Task: estimate the hybrid DFT (HSE06) result for a neutral Al_Au center (site 3 of 3) in AlAu₄Ba₂Ge₃ (P4̄m2, No. 115) (30-atom simulation cell, with respect to the elemental phases) (remark: doubtful: it includes the strain energy of another functional's geometry).
Answer: formation energy 0.55 eV

Q: What does hybrid DFT (HSE06) give for a neutral Sn_Sc center in SnCuCoSc (F4̄3m, No. 216) (cell size N_atoms = 32) (remark: doubtful: the cells may differ in a second way, such as a distortion that only some of them made, so their differences needn't come from the stated change)?
A: The density of states within about 0.4 eV of the Fermi level is 0.443 states/eV per atom.